{"formula": "Al1 Co3 Sc2", "sg": "R-3m, No. 166", "xc": "DFT (r2SCAN)", "minimum magnon velocity v_min [km s⁻¹]": 5.1}